DFT results

In4Al2P3As3 (No. 146) | DFT (LDA) | harmonic mean of the directional hole effective masses: 0.109 m_e
HgTeSe2 (No. 12) | TPSS | harmonic mean of the directional hole effective masses: 0.457 m_e
Zn2Cd3SeTe4 (No. 1) | DFT-PBEsol | harmonic mean of the directional hole effective masses: 0.154 m_e
InSb3S2Te4 (No. 1), ultrathin sheet, thickness 1 layer | r2SCAN+D3(BJ) | harmonic mean of the directional hole effective masses: 0.343 m_e
Ba3Sr3Ta2N6 (No. 6) | DFT-PBEsol (remark: doubtful) | harmonic mean of the directional hole effective masses: 1.489 m_e
GaAl3P2As2 (No. 38) | SCAN | harmonic mean of the directional hole effective masses: 0.286 m_e
AgAlSTe (No. 9) | DFT-PBEsol | harmonic mean of the directional hole effective masses: 0.318 m_e | Hill shear modulus: 19.20 GPa | modulus of elasticity (Hill average): 52.02 GPa | isotropic Poisson ratio (VRH): 0.354 | longitudinal acoustic velocity (polycrystalline average): 4.163 km s⁻¹ | polycrystalline transverse sound velocity: 1.977 km s⁻¹
CdZn2SeTe2 (I-4m2) | DFT-PBEsol | harmonic mean of the directional hole effective masses: 0.162 m_e | Hill shear modulus: 20.23 GPa | modulus of elasticity (Hill average): 53.58 GPa | stiffness matrix element C11: 83.27 GPa | stiffness matrix element C12: 26.47 GPa
Rb3Cd2Cl7 (I4/mmm) | HISS+SOC (remark: doubtful) | harmonic mean of the directional hole effective masses: 3.071 m_e
BaCaTiSe4 (No. 11) | DFT-r2SCAN (remark: doubtful) | harmonic mean of the directional hole effective masses: 1.211 m_e
Ag2GeS2Te (Cmc21) | WC | harmonic mean of the directional hole effective masses: 0.162 m_e
Mg2Cd3Se2Te3 (No. 119) | DFT-r2SCAN | harmonic mean of the directional hole effective masses: 0.350 m_e